DFT results

Compound  System  Functional  Remark  log10 γ (reaction probability per gas-phase collision with the surface, no blocking by the layer, 300 °C)
Si2H6(a) → SiH3SiH2(a) + H(a) on the Mo(110) surface with a preadsorbed chlorine density of 5.3 atoms/nm²  periodic surface cell of 1.12 square nanometres  harmonic transition-state theory on RPBE//rev-vdW-DF2  -  0.0
the reaction Ru(C6H6)(chd)* → Ru(cyclo[CH2CHCHCHCHCH])(C6H6)* + H* on Ru(0001) precovered with 7.5 O per nm²  1.59 nm² cell, chd: 1,3-cyclohexadiene  harmonic transition-state theory on r²SCAN+rVV10//rev-vdW-DF2  the same calculation in rev-vdW-DF2 missed its lab check on clean surfaces' barriers; any barrier to entering the layer is left out; may be too fast, as any rise to the separated fragments isn't counted  -0.7